* F-terminated α-Al2O3(0001) (10.2 F/nm²), top Al atom (originally bonded to 3 F and 3 O) carrying 2 NH3, with surface reconstruction, 1.37 nm² surface cell: r2SCAN+rVV10 (remark: a state may be metastable; the starting site has a lower form; the surface has many rebuilt forms, and lower ones may exist) Bader charge of the Al atom 2.58 e, total Bader charge of the ligands 0.08 e, outward displacement of the Al atom 0.06 Å, length of the Al atom's shortest bond to the surface 1.79 Å, number of the Al atom's remaining bonds to the surface 4
* Al substituting for N in a stack of amorphous HfO2 sandwiched between TiN(111) electrodes, with 5.2 nm⁻² of excess O, interface 1, first electrode layer from the oxide, 6 titanium neighbours, N = 8.6×10¹³ cm⁻²: DFT-PBEsol (remark: one site in one model; the defect moves or rebonds away from this site) Bader charge of the Al atom 0.91 e
* α-AlF3(11-20) slab, top Al atom (originally bonded to 5 F) carrying 2 Cl (the surface has 2 F fewer), in-plane supercell area: 1.39 nm2: r2SCAN+rVV10 (remark: a state may be metastable) Bader charge of the Al atom 2.58 e, total Bader charge of the ligands -1.60 e, outward displacement of the Al atom -0.05 Å, length of the Al atom's shortest bond to the surface 1.76 Å, number of the Al atom's remaining bonds to the surface 3
* glassy AlOF, top Al atom (originally bonded to 4 F and 2 O) carrying 1 Me2amd (the surface has 1 F fewer; Me2amd = N,N'-dimethylacetamidinate), with surface reconstruction, 1.39 nm² surface cell: r2SCAN+rVV10 (remark: one site of one small amorphous model) Bader charge of the Al atom 2.61 e, total Bader charge of the ligands -0.76 e, outward displacement of the Al atom 0.07 Å, length of the Al atom's shortest bond to the surface 1.80 Å, number of the Al atom's remaining bonds to the surface 5